Within ωB97M-V without VV10//ωB97X-D3(BJ), gaseous NbCl5(OMe2) (name: pentachloro(dimethyl ether)niobium) is found to have a total dipole moment of 4.28 D.
gaseous Ti(vinyl)(NMe2)3 (name: tris(dimethylamido)(vinyl)titanium) was studied in ωB97M-V without VV10//ωB97X-D3(BJ), where its total dipole moment equals 1.53 D.
gaseous Hf(CH3S)I3 was studied in ωB97X-D3(BJ), where its permanent dipole moment equals 1.86 D.
gaseous Sn(PH2)Cl was studied in ωB97X-D3(BJ), where its permanent dipole moment equals 2.87 D.
Within ωB97X-D3(BJ), gaseous Rh(OH)2Cl is found to have a permanent dipole moment of 1.31 D.
gaseous Nb(OH)Cl4 was studied in ωB97X-D3(BJ), where its permanent dipole moment equals 1.62 D.
gaseous Cr(CO)5(PH3) (name: pentacarbonyl(phosphine)chromium) was studied in ωB97M-V without VV10//ωB97X-D3(BJ), where its total dipole moment equals 3.31 D.
Within rev-vdW-DF2, gaseous InC7H16N, the monomer of In2(C5H10N)2(Me)4 (C5H10N has SMILES [NH-]C1CCCC1) (from the crystal with space group P21, hypothetical packing copied from the Al analogue) is found to have a total dipole moment of 0.56 D and a lowest harmonic vibrational frequency of 12 cm^-1.
Within rev-vdW-DF2, gaseous Fe(C5Me5)(C11H11) (C11H11 has SMILES Cc1ccc(C)[c-]2cccc12) (from the crystal with space group P21/c, 4 formula units per primitive cell) is found to have a total dipole moment of 1.33 D and a mean Fe–C bond distance of 2.045 Å.
Within ωB97X-D3(BJ), gaseous RhH(Me-amd)F(CO) (Me-amd: N,N'-dimethylacetamidinate) is found to have a permanent dipole moment of 6.06 D.